{"formula": "Sr3In2Sn", "sg": "Cmmm", "xc": "DFT-r2SCAN", "theoretical band gap with SOC [eV]": 0.00}
{"formula": "Y2Ru2Ga2C", "sg": "C2/m, monoclinic", "xc": "DFT-r2SCAN", "ε′(633 nm)": 4.8, "ε_2 at 633 nm": 21}